DFT results

When In7GaAl8As16 in P-4 is calculated with r2SCAN meta-GGA, the heat of formation is -0.5 eV per atom.

When Li3Sb(OH)6Cl2 in R-3m is calculated with HSE06 hybrid DFT, the calculated min. direct gap is 5.03 eV.

When Ba3SrTi4O12 in I4mm is calculated with G₀W₀@r2SCAN, the calculated electronic energy gap Eg in the G0W0 approximation is 3.56 eV.

When Sr2Sc2O5 in Ima2 is calculated with HSE06 hybrid DFT, the heat of formation is -3.3 eV per atom.

When Sr3AlHfTaO9 in P3m1 is calculated with r2SCAN meta-GGA, the shear modulus μ is 107 GPa and the elastic modulus is 268 GPa.

When Cs2Ba14Ti2O17 in P4/nmm is calculated with r2SCAN+rVV10, the heat of formation is -2.8 eV per atom.

When K on Ba's site in Ba2HfGeO6 in Fm-3m is calculated with r2SCAN, against HSE06's band edges, the dopant acceptor level above the VBM is 0.53 eV and the deepest defect level measured from the nearest band edge is 0.53 eV.

We ran r2SCAN meta-GGA on La6Cu7Sb8 in R3 and found that its net magnetization is 0.0 μB/atom.